Simulation summary

wurtzite BeS, (112̄0) in-plane biaxial strain of +1.5%, no out-of-plane cell relaxation / PBEsol / frequency of the lowest Γ-point optical mode (negative values denote imaginary frequencies) 158.0 1/cm
Pb2NbO4 (I4/mmm) / PBEsol / frequency of the lowest Γ-point optical mode (negative values denote imaginary frequencies) -37.31 1/cm
SrAuSb (P6̄m2) / HSE06 / frequency of the lowest Γ-point optical mode (negative values denote imaginary frequencies) 38.12 1/cm
ordered Hf₀.₅Ti₀.₅O₂ (I4₁md), uniaxially strained by +2.4% along [001] / r²SCAN / frequency of the lowest Γ-point optical mode (negative values denote imaginary frequencies) -41.24 1/cm
Ge5Si3 (Cm), +2% biaxial strain in the (010) plane, other dimensions held / r²SCAN / frequency of the lowest Γ-point optical mode (negative values denote imaginary frequencies) 78.11 1/cm
Ag5Au (Pmmm) / r²SCAN / frequency of the lowest Γ-point optical mode (negative values denote imaginary frequencies) 43.00 1/cm
Tl₃SeCl (C2/m), with the lattice vectors of Tl₃SCl / rVV10 / frequency of the lowest Γ-point optical mode (negative values denote imaginary frequencies) 16.63 1/cm
VMn₃ (Pm3̄m) / SevenNet-0 (machine-learned potential) / frequency of the lowest Γ-point optical mode (negative values denote imaginary frequencies) 153.7 1/cm